First-principles data

compound, system, method, remark, result
"amorphous SiO2 of ordinary density, built by bond switching", "reaction Si-O + H2 → Si-H + H-O of one molecule with one Si-O bond, at one 1.62 Å bond picked as typical, with the attacked Si bonded to 4 O, and the leaving O to 2 Si at an angle of 127° to the bond", rev-vdW-DF2 on r2SCAN+rVV10 geometries, "barely checked against measurements; the glass is a bond-switching model; probably about 0.2 eV too low, to judge by coupled cluster on molecules", transition-state energy relative to the gas-phase molecule and pristine glass 2.59 eV; activation energy relative to the molecule's lowest-energy state next to the bond 2.56 eV
hydrogenated amorphous silicon-carbon alloy (a-SiC:H) with 42 at.% H (model composition Si40C44H60), "reaction Si-CH3 + H2S → Si-SH + CH4 of one molecule with one Si-CH3 bond, at a representative 1.89 Å Si–C bond, with the attacked Si coordinated by 4 C, and the leaving C by 3 H and 1 Si at 111°, 111° and 112° to that bond", r2SCAN+rVV10, "barely checked against measurements; the glass is a bond-switching model; probably about 0.2 eV too low, to judge by coupled cluster on molecules", transition-state energy relative to the gas-phase molecule and pristine glass 2.47 eV; activation energy relative to the molecule's lowest-energy state next to the bond 1.65 eV
OH-terminated anatase TiO2(001) with 4.7 terminal OH groups per nm², "reaction (O)2Ti(NMe2)2* + H2O → (O)2Ti(NMe2)(OH)* + HNMe2 (co-reactant's ligand exchange; following O-H* + Ti(NMe2)4 → O-Ti(NMe2)3* + HNMe2 and then O-H* + O-Ti(NMe2)3* → (O)2Ti(NMe2)2* + HNMe2; the grafted Ti is bonded to two O of the surface), lateral cell area of 1.28 nm²", RPBE//r2SCAN+rVV10, r2SCAN+rVV10 missed its lab check on barriers; the starting fragment isn't quite the equation's, ETS relative to separated reactants 0.55 eV; activation energy of the reverse reaction starting from the adsorbed products 1.20 eV; overall kinetic barrier for reaction and desorption (largest cumulative climb between any state and a later one) 0.84 eV
amorphous ZnSnO3, "reaction Zn-O + H2O → Zn-OH + H-O of one molecule with one Zn-O bond, at one 1.99 Å bond picked as typical, with the attacked Zn bonded to 4 O, and the leaving O to 4 Zn at angles of 90°, 109° and 113° to the bond", PBE0-D3(BJ) on r2SCAN+rVV10 geometries, "barely checked against measurements; a learned potential made the glass; other bonds change too; probably about 0.2 eV too low, to judge by coupled cluster on molecules; the search is unsure in glasses with a metal; the energy may include a settling of the glass", transition-state energy relative to the gas-phase molecule and pristine glass 1.71 eV
"Ge(100)-(2×1), with one OH and one H on each dimer, and every OH on the same side of the row", "etch step (*Ge)2(*GeH)Ge(OH) + HCl(g) → (*Ge)(*GeH)GeCl(OH) + *GeH (HCl breaking the Ge-Ge back bond), at the Ge that starts bonded to O at 1.80, Ge at 2.44, Ge at 2.45 and Ge at 2.52 Å, whose 2.45 Å bond breaks, 1.28 nm² cell", r2SCAN+rVV10, this method missed its lab check on barriers; a higher saddle may lie on the way; a lower path may exist; the saddle covers only a later part of the step, TS energy relative to isolated reactants 1.39 eV
GaF3(01-12) at its fivefold site, "ligand transfer F* + BCl3 → Cl* + BFCl2, which hands Cl to a top Ga atom (originally bonded to 5 F; already with 2 Cl in place of as many F), 2.01 nm² cell", RPBE//r2SCAN+rVV10, r2SCAN+rVV10 missed its lab check on barriers; a higher saddle may lie on the way; other bonds change too; the saddle covers only a later part of the step, transition state energy with respect to the separated reactants 1.34 eV
organosilicate glass (SiCOH) with CH2 as a quarter of its bridges (modelled as Si32C16O48H32), "reaction Si-C + H2S → Si-SH + H-C of one molecule with one Si-C bond, at one 1.85 Å bond picked for a low transition state, with the attacked Si bonded to 2 O and 2 C, and the leaving C to 2 H and 2 Si at angles of 106°, 111° and 114° to the bond", PBE0-D3(BJ) on r2SCAN+rVV10 geometries, "barely checked against measurements; the glass is a bond-switching model; probably about 0.2 eV too low, to judge by coupled cluster on molecules", transition-state energy relative to the gas-phase molecule and pristine glass 1.79 eV; activation energy relative to the molecule's lowest-energy state next to the bond 2.40 eV
non-crystalline La2Si2O7, "reaction La-O + H2 → La-H + H-O of one molecule with one La-O bond, for cleavage of one 2.36 Å bond chosen for its low transition- and final-state energies, with attack on La bound to 7 O and the leaving O bridging 3 La at 109° and 110° to the cleaved bond", PBE0-D3(BJ) on r2SCAN+rVV10 geometries, "barely checked against measurements; a learned potential made the glass; probably about 0.2 eV too low, to judge by coupled cluster on molecules; the search is unsure in glasses with a metal; the attacked bond doesn't fully break", transition-state energy relative to the gas-phase molecule and pristine glass 0.33 eV
non-crystalline InGaZnO4, "reaction Zn-O + H2S → Zn-SH + H-O of one molecule with one Zn-O bond, at one 1.97 Å bond picked for a low transition state and for a low product, with the attacked Zn bonded to 4 O, and the leaving O to 2 Zn and 2 In at angles of 84°, 113° and 166° to the bond", rev-vdW-DF2 on r2SCAN+rVV10 geometries, "barely checked against measurements; a learned potential made the glass; other bonds change too; probably about 0.2 eV too low, to judge by coupled cluster on molecules; the search is unsure in glasses with a metal; the attacked bond doesn't fully break", transition-state energy relative to the gas-phase molecule and pristine glass 1.36 eV
silicon-rich hydrogenated amorphous silicon nitride (SiN:H) with 13% H (modelled as Si52N56H16), "reaction Si-Si + HCl → Si-Cl + H-Si of one molecule with one Si-Si bond, at one 2.43 Å bond picked for a low transition state, with the attacked Si bonded to 1 H, 2 N and 1 Si, and the leaving Si to 3 N and 1 Si at angles of 91°, 98° and 145° to the bond", rev-vdW-DF2 on r2SCAN+rVV10 geometries, "barely checked against measurements; the glass is a bond-switching model; probably about 0.2 eV too low, to judge by coupled cluster on molecules", transition-state energy relative to the gas-phase molecule and pristine glass 0.81 eV; activation energy relative to the molecule's lowest-energy state next to the bond 1.24 eV
"a-C:H (36 at.% H, C96H54)", "reaction C=C + HBr → C(Br)-CH of one molecule with one C=C bond, at one 1.35 Å bond picked for a low transition state, with the attacked C bonded to 1 H and 2 C, and the double bond's other C to 1 H and 2 C at angles of 118° and 125° to the bond", PBE0-D3(BJ) on r2SCAN+rVV10 geometries, "barely checked against measurements; the glass is a bond-switching model; probably about 0.2 eV too low, to judge by coupled cluster on molecules; the highest of 2 saddles", transition-state energy relative to the gas-phase molecule and pristine glass 0.42 eV
amorphous Si42C10O64 cell representing H-free SiOC with 9 at.% C, "reaction Si-C + HBr → Si-Br + H-C of one molecule with one Si-C bond, site: 1.97 Å Si–C bond selected for low product energy, Si coordinated by 3 O and 1 C, leaving C by 4 Si, angles to the bond 100°, 110° and 111°", r2SCAN on r2SCAN+rVV10 geometries, "barely checked against measurements; the glass is a bond-switching model; other bonds change too; probably about 0.2 eV too low, to judge by coupled cluster on molecules; the highest of 2 saddles; a higher saddle may lie on the way", transition-state energy relative to the gas-phase molecule and pristine glass 1.70 eV; activation energy relative to the molecule's lowest-energy state next to the bond 1.87 eV